amorphous InGaZnO4 surface with OH at an areal density of 6.9 nm⁻², surface Ga atom (bonded to 5 O; 4.4 Å below the adsorbate-free surface's top heavy atom) beside intact adsorbed Si2Cl6, surface coverage 0.86 nm⁻² | r²SCAN ΔSCF on r²SCAN+rVV10 geometries (remark: its lab check passed, but had no case like this; one small patch, and a learned potential made the glass; the surface is metastable, as it has a lower form; its calibration, in a metal, may not carry over; at best metastable, as a reacted form is lower; a bond of the surface opens) | core-level Ga 2p3/2 binding energy (from the vacuum level of the adsorbate-free surface, calibrated to one measured line): 1121.67 eV